First-principles data

| Formula | Symmetry | Case | Method | Result | measured |
|---|---|---|---|---|---|
| C6H6N4O2 | P-1 | biaxially strained by +1.5% in the (001) plane | HSE06+BSE | Eb (lowest direct exciton) 2.419 eV; photon energy of the first optically allowed exciton resonance 2.927 eV | - |
| rock-salt SrO | Fm-3m | +1% biaxial strain in the (110) plane | HSE06+BSE | Eb (lowest direct exciton) 0.434 eV; photon energy of the first optically allowed exciton resonance 4.431 eV; index of refraction n at a wavelength of 589 nm accounting for electron-hole attraction 2.071 | unstrained SrO (rock-salt, Fm-3m): refractive index = 1.87 (at 589 nm) |
| AlYCl6 | C2 | - | HSE06+BSE | Eb (lowest direct exciton) 1.459 eV; photon energy of the first optically allowed exciton resonance 4.755 eV; index of refraction n at a wavelength of 589 nm accounting for electron-hole attraction 1.888 | - |
| krypton (Kr) | Fm-3m | pressurized to 4 GPa | G0W0+BSE | Eb (lowest direct exciton) 0.977 eV; photon energy of the first optically allowed exciton resonance 10.49 eV; index of refraction n at a wavelength of 589 nm accounting for electron-hole attraction 1.577 | Kr (solid, Fm-3m): exciton binding energy = 1.53 eV (depends on the exciton model applied); Kr (solid, Fm-3m) at ambient pressure: refractive index = 1.367 (at 589 nm, 67 K) |